{"compound": "layer of C adatoms on the Al-terminated (10-11) surface of Ni₂Al₃", "system": "surface cell area 1.21 nm²", "method": "rev-vdW-DF2", "remark": "the surface itself rearranges; at best metastable in rev-vdW-DF2; lies above a mixture of thinner and denser layers in rev-vdW-DF2", "φ (coverage 10.8 nm⁻²) [eV]": 4.46, "average Bader charge per adsorbate at a coverage of 10.8 nm⁻² [e]": -2.51}
{"compound": "amorphous In-Ga-Zn-O (In:Ga:Zn = 4:2:3)", "system": "O vacancy holding one H (charge 0; as H on metal; the missing O was bonded to 2 In and 2 Zn; nearest metals In at 1.9 Å, Zn at 2.2 Å, In at 2.3 Å, Zn at 2.3 Å and In at 3.3 Å)", "method": "HSE06 on r2SCAN geometries", "remark": "not checked against measurements; a learned potential made the glass; this form is never the stable one in HSE06", "rms width of the whole ESR spectrum from In, Ga and H hyperfine coupling [mT]": 389.6, "square root of the second central moment of the full EPR spectrum due to In, Ga and H hyperfine interactions without the nucleus contributing most [mT]": 108.8, "spin participation number divided by the number of atoms in the cell (N ≈ 170)": 0.041}
{"compound": "polar orthorhombic Hf₀.₅Zr₀.₅O₂(001) thin film (space group Pca2_1) with silicon-terminated MoSi₂(001) top and bottom electrodes shorted together", "system": "8 cation planes thick, ordered alloy, tetragonal MoSi2 strained to fit the film, abrupt single-domain model, polarization counted from cubic fluorite, polarized from bottom to top, with one O moved from the film's outermost layer into the electrode at the top interface, one per 53 Å², neutral cell, planes counted from the interface that the polarization points away from", "method": "r2SCAN+rVV10", "remark": "not checked against measurements", "DOS at the Fermi level in cation layer 5 [per eV per cation]": 2.4e-05, "DOS at the Fermi level in cation layer 6 [per eV per cation]": 0.00031}
{"compound": "amorphous In-Zn oxide (In:Zn = 1:3)", "system": "Zn atom (bonded to 3 O; to 4 O without the defect; 1.68 Å from the defect) at an O vacancy with one H 2.1 Å away (charge -1; as H on metal; the missing O was bonded to 2 In and 2 Zn; the metals nearest to the vacant site are Zn at 1.7 Å, In at 2.0 Å, Zn at 2.3 Å, In at 2.6 Å and Zn at 2.6 Å)", "method": "r2SCAN meta-GGA", "remark": "such values missed their lab check; a learned potential made the glass; it may ionize in a larger cell; metals trap two of the electrons, and in HSE06 such forms are almost never as stable as charge +1", "⁶⁷Zn quadrupole coupling C_Q (eQV_zz/h) [MHz]": 15.0, "EFG asymmetry parameter η": 0.59}
{"compound": "freely suspended single-layer graphene", "system": "one impact of a neutral 15 eV Ar atom, normal incidence, aim line 1.10 Å off one topmost C and 1.11 Å off a second topmost C, 0 K", "method": "r2SCAN molecular dynamics", "remark": "not checked against measurements; one trajectory, not a mean", "kinetic energy of the scattered Ar [eV]": 1.33, "retained energy fraction of reflected Ar [%]": 8.8, "exit angle of the scattered Ar from the surface normal [°]": 5, "angle through which the reflected Ar projectile is deflected from its original direction [°]": 175}
{"compound": "a regular Ge-Ge bond near the interface of GeO2 on Ge(001)", "system": "1.1 Å into the Ge from interface 1, total charge 0, reaction: Ge-Ge + HCl → Ge-Cl + H-Ge", "method": "HISS + transition-state theory with a kT/h prefactor", "remark": "one path at one site in one model; may include a change elsewhere in the stack; not checked against measurements", "log10 of the forward rate constant (s⁻¹) from the ZPE-corrected barrier at 125 °C": -13.8, "log10 of the forward rate constant (s⁻¹) from the ZPE-corrected barrier at 400 °C": -2.7, "log10 of the ZPE-corrected reverse rate constant in s⁻¹ at 125 °C": 4.3, "log10 of the ZPE-corrected reverse rate constant in s⁻¹ at 400 °C": 8.1}
{"compound": "a-InGaZnO₄ model prepared by cooling at 3 K/ps", "system": "H atom (of a hydroxyl; nearest O at 0.982 and 1.82 Å; its O has Ga at 1.95 Å (which has 5 O), In at 2.12 Å (6 O)) at interstitial H (charge +1; as a hydroxyl; nearest metals Ga at 2.3 Å, Ga at 2.6 Å, In at 2.8 Å, Zn at 2.9 Å and In at 3.0 Å)", "method": "r2SCAN meta-GGA", "remark": "such values missed their lab check, which had only other elements; a learned potential made the glass; includes a lasting rearrangement of the glass", "nuclear quadrupole coupling constant C_Q of ²H [MHz]": 0.242, "EFG asymmetry parameter η": 0.04}
{"compound": "wet-etch step in which aqueous OH⁻ breaks the Ge-Si bond of the SiGe cluster model GeH₂(SiH₃)-SiH₃", "system": "explicit solvation by 2 extra waters, 1 molar etchant, direct channel, not via an adduct", "method": "DLPNO-CCSD(T)/CBS//B3LYP-D4 plus ωB97M-V/SMD solvation", "remark": "this method missed its lab check; ωB97M-V's barriers for Ge and SiGe are far above those from measured etch rates", "ΔG‡(25 °C, largest rise from reactants or any earlier minimum) [kJ mol⁻¹]": 113.6, "log10 k (Eyring, per bond, k in s⁻¹, 25 °C, 1 M etchant)": -7.1}
{"compound": "Ru1 Si1", "space_group": "Pm-3m", "system": "calcium diffusion by exchange with a vacancy, substituting for Si, as a complex with a vacant Si site", "method": "RPBE on r2SCAN geometries", "remark": "not checked against measurements; activation energies built on it missed their lab check", "migration barrier in all three dimensions [eV]": 2.19, "highest saddle-point energy for solute jumps, relative to the most stable solute–vacancy pair [eV]": 2.19}
{"compound": "the reaction Ir(acac)(CO)2* → Ir(CH3C(O)CC(CH3)O)(CO)2* + H* on Ir(211) precovered with 5.5 H per nm²", "system": "1.82 nm² cell, acac: acetylacetonate", "method": "optB88-vdW//rev-vdW-DF2", "remark": "the same calculation in rev-vdW-DF2 missed its lab check on clean surfaces' barriers; the barrier may be far too high, as the path may not begin at the reactant's lowest pose", "apparent activation energy relative to the gas-phase reactant [eV]": -1.95, "ΔETS relative to the clean surface (gas-phase reference for both) [eV]": 1.17}
{"compound": "bilayer of GaSe-type In2SeTe (Se-In-In-Te from the bottom) with its upper layer shifted 1/6 of the cell's long diagonal from AbbA AccA stacking", "system": "sites lettered from the bottom, anions in capitals, AbbA BaaB is at 1/3", "method": "r2SCAN+rVV10", "remark": "not checked against measurements", "energy relative to AbbA BaaB stacking [meV per unit cell]": 57.51, "spacing of the atomic planes bounding the van der Waals gap [Å]": 3.711, "ΔV (top vacuum − bottom vacuum) [mV]": 555.6}
{"compound": "α-cristobalite SiO2(101) with 4.9 single silanols per nm²", "system": "band of the torsion of OH bonded to Si (mixed with the bend of MoH bonded to two N and O; the highest in wavenumber of 3 such; one mode per cell) at the reacting site after the step O-Mo(NMe2)3* → O-MoH(NMe2)2* + MeN=CH2 (earlier: Mo(NMe2)4 binds at O-H and loses NMe2 as HNMe2), 1.6 nm² cell", "method": "rev-vdW-DF2", "remark": "such values missed their lab check in r2SCAN+rVV10; the product may have lower forms", "harmonic normal-mode frequency [cm⁻¹]": 623}
{"compound": "gaseous C2HF5", "system": "name: pentafluoroethane", "method": "binary-encounter-Bethe (BEB) theory on G0W0 levels//ωB97X-D3(BJ)", "remark": "not checked against measurements", "electron energy at the ionization cross section maximum [eV]": 118}
{"compound": "aqueous oxidation of the Si-H bond of SiH2(CH3)-H (a cluster model of hydrogen-rich SiC or SiCO) by peracetic acid", "system": "3 additional explicit water molecules, 1 M etchant, stepwise oxidation", "method": "ωB97M-V/SMD//B3LYP-D4", "remark": "this method missed its lab check", "gas-phase electronic energy component of the Gibbs free energy of activation at 25 °C [kJ mol⁻¹]": 151.6, "continuum solvation contribution to the Gibbs energy of activation at 25 °C [kJ mol⁻¹]": -49.5, "zero-point energy contribution to the Gibbs free energy of activation at 25 °C [kJ mol⁻¹]": -2.6, "ΔH‡_thermal (25 °C, excl. ZPE) [kJ mol⁻¹]": 0.9, "activation entropy term −TΔS‡ at 25 °C [kJ mol⁻¹]": 41.5}
{"compound": "3R-InSe", "system": "Feᵢ center", "method": "r2SCAN+rVV10", "nearest-neighbour Fe–Se distance, charge state +2 [Å]": 2.62, "nearest-neighbour Fe–Se distance, charge state +1 [Å]": 2.58, "nearest-neighbour Fe–In distance, charge state 0 [Å]": 2.65}
{"compound": "m-HfO₂", "system": "Sr(Hf)-S(O) pair, ground-state structure at each charge state q", "method": "HSE06 hybrid DFT", "remark": "its two charges lie on unlike sites or axes; not checked against measurements", "charge-state transition level (0/2−) referenced to the VBM [eV]": 2.63, "rate of change with pressure of ET − EV for the (0/-2) level [meV/GPa]": 6, "linear pressure coefficient of E_CBM − ε(0/-2) [meV/GPa]": -6}
{"compound": "Si2 Ti1", "space_group": "Cmcm", "system": "bismuth diffusion by exchange with a vacancy, on the Si site, paired with a V_Si, axes a < c < b", "method": "r2SCAN meta-GGA", "remark": "not checked against measurements", "solute–vacancy binding enthalpy at 0 K (positive when the pair is bound) [eV]": 1.01}
{"compound": "uncoated wurtzite-phase ZnO (10-10)", "system": "ordered monolayer of the carboxylic acid C9H18O2 (R-COOH → RCOO* + H*, R = octyl, H* on a surface anion), molecules packed at 3.98 per nm², 2 to a cell", "method": "r2SCAN+rVV10 on rev-vdW-DF2 geometries", "remark": "not checked against measurements", "reaction energy per molecule relative to the uncoated surface and gas-phase molecules (negative = favorable) [eV]": -2.80}
{"compound": "the aqueous cleavage of the Si-H bond of Si(GeH3)3-H (a cluster model of SiGe) by HF with H3O⁺", "system": "3 further explicit waters, etchant at 1 mol/L, its parts already together, direct path with no adduct", "method": "ωB97M-V/SMD//B3LYP-D4", "remark": "this method missed its lab check; the change with temperature is unreliable", "ΔG‡(80 °C, largest rise from reactants or any earlier minimum) [kJ mol⁻¹]": 119.1, "decadic logarithm of the Eyring–Polanyi rate per bond in s⁻¹ at 80 °C with the pre-formed etchant complex at 1 mol dm⁻³": -4.8}
{"compound": "N vacancy near the interface of SiO2 on Si3N4 (model 2)", "system": "at a depth of 1.2 Å in amorphous Si₃N₄ from interface 2, 3-fold coordinated by Si", "method": "r2SCAN meta-GGA", "remark": "one site in one model; shallow levels aren't counted; the defect moves or rebonds away from this site", "stable charge state at the a-Si₃N₄ VBM [e]": 1, "equilibrium charge state at EF = EC in a-Si₃N₄ [e]": -1}
{"compound": "Si–H bond cleavage in the silicon cluster model Si(SiH₃)₃-H by OH⁻ in aqueous solution", "system": "associative pathway, 6 additional explicit waters, etchant concentration 1 mol/L", "method": "ωB97M-V/SMD//B3LYP-D4", "remark": "this method missed its lab check", "ΔG‡(25 °C, largest rise from reactants or any earlier minimum) [kJ mol⁻¹]": 78.8, "log10 k (Eyring, per bond, k in s⁻¹, 25 °C, 1 M etchant)": -1.0, "log_10 of the second-order transition-state theory rate constant per bond in M⁻¹ s⁻¹ (25 °C, dilute limit)": -1.0}
{"compound": "clean AlN(10-10) surface", "system": "ordered monolayer of the phosphonic acid C6H2F5O3P (R-PO(OH)2 → RPO3H* + H*, R = pentafluorophenyl, H* on a surface anion), molecules packed at 4.32 per nm², 2 to a cell", "method": "optB88-vdW on rev-vdW-DF2 geometries", "remark": "this kind of calculation missed its lab check; such changes were mostly too negative; protons moved, so the layer isn't quite the equation's product; the molecules pull a cation off the surface, and may etch it", "ΔΦ (vacuum level shift, no band bending) [eV]": 0.84}
{"compound": "Al3 Ti1", "space_group": "I4/mmm", "system": "isolated [001] wire in vacuum, 0.75 nm in diameter,, tI8 D0₂₂ lattice, 24 atoms per period, as Al₁₈Ti₆, at 300 K, current parallel to the wire", "method": "PBEsol on rescaled r2SCAN geometries", "remark": "not checked against measurements; partly reconstructed from the ideal cut", "ballistic conductance [G₀]": 1.34, "specific ballistic conductance Gb/A [×10¹⁵ S/m²]": 0.237, "(G_bal/A)/(G_bal/A)_bulk": 0.473, "conductivity relative to bulk at the same constant relaxation time": 0.163, "majority-spin ballistic conductance fraction G_maj/(G_maj + G_min) [%]": 13}
{"compound": "hydroxylated α-Al₂O₃ (0001) facet with bridge-bonded OH at a surface concentration of 15.3/nm²", "system": "Al atom (in C2H6AlO; bonded to O and C, and to 2 O of the surface) of the adsorbed product of the step O-AlMe2* + H2O2 → O-AlMe(OMe)* + H2O (earlier: AlMe3 monomer binds at O-H and loses Me as CH4), adsorbed at a surface density of 0.73 × 10¹⁴ per cm²", "method": "PBEsol ΔSCF on r2SCAN+rVV10 geometries", "remark": "not checked against measurements; the product may have lower forms", "binding-energy shift ΔEB of the Al 2p3/2 level relative to Al with 3 C neighbors in gaseous Me3Al [eV]": -1.95}